DFT results

| Compound | Space group | Case | Theory | Remark | Net spin moment of the cell [μB] | Largest spin moment on one atom [μB] |
|---|---|---|---|---|---|---|
| W2Mo2S7Se | P3m1 | V substituting for Mo (next to 3 S and 3 Se), 16.7% V | r2SCAN+rVV10 | doubtful | 0.239 | 0.156 |